Calculated properties

According to MACE-MPA-0+D3(BJ) (machine-learned potential), Mg2SnSiN4 [I-42m] has a shear modulus (Hill average) of 73.87 GPa, a Young's modulus (Hill average) of 189.7 GPa, an elastic constant C11 of 196.0 GPa, an elastic constant C12 of 127.0 GPa, an elastic constant C13 of 111.9 GPa and an elastic constant C33 of 221.9 GPa.

At the optPBE-vdW level, Fe2Mn7 [P-62m] (remark: doubtful: it includes the strain energy of another functional's geometry) shows a formation energy of 0.04 eV per atom.